First-principles data

Crystal  Symmetry  System  Method  Strain energy at 1.4% shear strain [meV atom⁻¹]  Strain energy at 3.5% shear strain [meV atom⁻¹]  Strain energy at 7% shear strain [meV atom⁻¹]  Strain energy at 10.5% shear strain [meV atom⁻¹]  Strain energy at 14% shear strain [meV atom⁻¹]  Strain energy at 17.5% shear strain [meV atom⁻¹]
AlN  P63mc  ordered alloy with B on 1 of 6 Al sites, wurtzite structure, neutral Al5BN6 cell of symmetry P31m, in shear on (10-10) along [-12-10], other stresses relaxed  r2SCAN  0.9  5.4  21.3  46.8  80.2  119.7
Si (elemental silicon)  Fd-3m  ordered Sn-for-Si substitution (1 per 16 Si sites), electrically neutral F-43m cell of Si<sub>15</sub>Sn, shear loading along [11-2] on (111), fully relaxed apart from the imposed shear  r2SCAN  0.7  4.4  17.0  36.6  62.0  91.8